formula, space group, case, functional, remark, result
ordered CuGaS0.5Se1.5, -, isolated sheet, DFT-PBE, -, mean nearest-neighbour distance 2.377 Å; thickness excluding van der Waals radii 3.489 Å; cell parameter a 3.759 Å; unit-cell parameter b 6.998 Å; average distance from the Cu site to its 4 nearest neighbors 2.403 Å
rhombohedral BiAsSeTe2, "R3m, No. 160", on the lattice of BiSbSeTe2, PBE+D3(BJ), -, mean nearest-neighbour distance 2.960 Å; average distance from the As site to its 6 nearest neighbors 2.902 Å
tetragonal Cd2MgMoO6 (cadmium magnesium molybdenum oxide), "I4/m, No. 87", on the lattice of Sr2MgMoO6, DFT-PBE, -, mean nearest-neighbour distance 2.063 Å; average distance from the Cd site to its 12 nearest neighbors 2.840 Å
tetragonal LiCl (lithium chloride), "I4/mmm, No. 139", -, rev-vdW-DF2, doubtful, mean nearest-neighbour distance 2.474 Å; c lattice constant 13.12 Å; average distance from the Li site to its 2 nearest neighbors 2.483 Å
orthorhombic TaWMo2S8 (tantalum tungsten molybdenum sulfide), "Pmm2, No. 25", "+1.6% uniaxial strain along [001], other dimensions held", PBE+D3(BJ), -, mean nearest-neighbour distance 2.415 Å; shortest S–X distance (X in the first shell) 2.410 Å; longest S bond length in the first coordination shell 2.454 Å
orthorhombic ordered PbS0.5Se0.5, "Pmmn, No. 59", on the lattice of Sn2SSe, DFT-PBE, -, mean nearest-neighbour distance 2.937 Å; average distance from the Pb site to its 6 nearest neighbors 2.974 Å
tetragonal Ca2HfNbO6 (calcium hafnium niobium oxide), "P4/mmm, No. 123", on the lattice of Sr2HfNbO6, DFT-PBEsol, -, mean nearest-neighbour distance 2.186 Å; average distance from the Ca site to its 12 nearest neighbors 2.869 Å
cubic Ti3LaB (titanium lanthanum boride), "Pm-3m, No. 221", on the lattice of Sc3LaB, DFT (LDA), -, mean nearest-neighbour distance 2.568 Å; average distance from the Ti site to its 2 nearest neighbors 2.372 Å
rutile TiO2, -, on the lattice of VO2, DFT-PBE, -, mean nearest-neighbour distance 1.921 Å; average distance from the Ti site to its 6 nearest neighbors 1.936 Å
RbBr, Fm-3m, on the lattice of RbCl, DFT-r2SCAN, -, mean nearest-neighbour distance 3.306 Å; average distance from the Br site to its 6 nearest neighbors 3.306 Å
Ga2PAs, P3m1, +4.5% shear strain between [11-20] and [1-100], DFT-PBEsol, -, mean nearest-neighbour distance 2.375 Å; shortest Ga–X distance (X in the first shell) 2.365 Å; longest Ga bond length in the first coordination shell 2.454 Å
hexagonal HfWN2 (hafnium tungsten nitride), "P-6m2, No. 187", "+2% biaxial strain in the (10-10) plane, other dimensions held", DFT (LDA), -, mean nearest-neighbour distance 2.189 Å; shortest Hf–X distance (X in the first shell) 2.335 Å; longest Hf bond length in the first coordination shell 2.357 Å